hexagonal Cu2InMg6 in P-62m, (11-21) surface / DFT-r2SCAN / E_surf 0.6 J/m^2
orthorhombic BiGaO4 in Cmmm / DFT-HSE06 / computed minimum direct band gap 1.09 eV / D_calc 8.16 g cm⁻³ / decomposition energy (negative if stable) 124 meV atom⁻¹